First-principles data

Crystal & Symmetry & System & Theory & Remark & Result \\
\hline
In$_{2}$SbBi & I-42d, No. 122 & neutral Bi monovacancy, 32-atom host supercell, chemical potentials taken from the elemental phases & PET-OMat-S (machine-learned potential) & - & defect formation enthalpy ΔH$_{f}$ 1.78 eV \\
GeSi$_{2}$N$_{4}$ & P2$_{1}$/m, No. 11 & - & PBEsol+D3(BJ) & - & calculated max. energy gap near E$_{F}$ 3.658 eV; calculated E$_{gap}$ (HOMO-LUMO) 3.658 eV \\
fcc Ir & Fm-3m & Zr substituting for Ir, 1 in 27 & r2SCAN+rVV10 & - & electronic DOS in a window of about ±0.4 eV centered on the Fermi energy 0.864 states/eV per atom \\
La$_{2}$ZrO$_{5}$ & Cmcm, No. 63 & neutral La monovacancy, supercell of 32 atoms & r²SCAN & - & average outward displacement of the defect's nearest neighbors 0.439 angstrom; maximum host-atom displacement 1.452 angstrom \\
Cs2AgAuBr6 & I4/mmm & - & GGA-PBEsol & - & harmonic mean of the directional hole effective masses 0.238 m_e \\
Ta$_{4}$CN & C2/m, No. 12 & neutral H interstitial, supercell of 36 atoms & GGA-PBEsol & - & electronic DOS in a window of about ±0.4 eV centered on the Fermi energy 0.356 states/eV per atom \\
Sc$_{6}$PtSe$_{5}$(010) & C2/m, No. 12 & 5.7 Å thick layer & HSE & - & electron affinity 2.79 eV \\
ordered Sn$_{0.25}$Ge$_{0.1875}$Si$_{0.5625}$ & Pm, No. 6 & neutral Ge monovacancy (next to 2 Ge, 1 Si and 1 Sn), 32-atom host supercell, chemical potentials taken from the elemental phases & r2SCAN+rVV10 & doubtful & defect formation enthalpy ΔH$_{f}$ 1.85 eV \\
CaY$_{2}$Cu$_{6}$(10-10) & P6/mmm, No. 191 & 18.8 Å thick layer & GGA-PBEsol & doubtful & electronic DOS in a window of about ±0.2 eV centered on the Fermi energy 0.622 states/eV per atom \\
Ti$_{4}$Fe$_{5}$Al & P4/mmm, No. 123 & - & EAM (force field) & - & volume 14.0 Å³/atom \\
CrRu5 & Cm & neutral Ru vacancy (site 2 of 5), 36-atom cell, Cr-rich & HSE & doubtful: it includes the strain energy of another functional's geometry & defect formation enthalpy ΔH$_{f}$ 3.19 eV \\
CsKNiC$_{4}$N$_{4}$ & C2/c, No. 15 & neutral N monovacancy (site 1 of 2), supercell of 44 atoms & r²SCAN & - & M$_{tot}$ per cell 1 μ_B; maximum atom-resolved spin moment 0.221 μ_B \\